With r2SCAN+D4, we obtain for a neutral Sr-on-Au antisite in Sr2Au (I4/mcm) (24-atom cell, Au-rich) a formation enthalpy of 3.70 eV.
Calculations on a neutral Bi interstitial in BaRhBiO6 (P312) (27-atom cell, from the pure elements) with LDA (remark: doubtful: it includes the strain energy of another functional's geometry) yield a formation enthalpy of -2.91 eV.